{"compound": "monoclinic hafnium(IV) oxide", "space_group": "P2_1/c, no. 14", "system": "lanthanum–niobium complex (La_Hf–Nb_Hf), charge -1, spin 1/2, about C1 symmetry, nucleus: La with 7 O at 2.25 to 2.44 Å, part of the defect, 3.34 Å from the atom with the most spin", "method": "HSE", "remark": "hardly checked against measurements for such a metal; the isotropic part lacks core polarization", "lanthanum-139 principal hyperfine constant closest to zero [MHz]": 1.34, "intermediate-magnitude principal value of the ¹³⁹La hyperfine tensor [MHz]": 1.63, "eigenvalue of the ¹³⁹La hyperfine interaction tensor with the largest absolute value [MHz]": 3.05}
{"compound": "hexagonal lanthanum sesquioxide", "space_group": "P-3m1, no. 164", "system": "aluminum–strontium complex (Al_La–Sr_La), charge 0, spin 1/2, about C1 symmetry, nucleus: La with 7 O at 2.36 to 2.78 Å, 2.71 Å from the atom with the most spin", "method": "HSE", "remark": "a lower, rearranged state exists; the isotropic part lacks core polarization", "lanthanum-139 principal hyperfine constant closest to zero [MHz]": -11.0, "intermediate-magnitude principal value of the ¹³⁹La hyperfine tensor [MHz]": -12.0, "eigenvalue of the ¹³⁹La hyperfine interaction tensor with the largest absolute value [MHz]": -16.1}